Calculated properties

vdW-DF2 run on Cd3Hg2S4Te [Imm2], (010) facet, 8.5 Å film finished: E_vac − E_CBM = 4.94 eV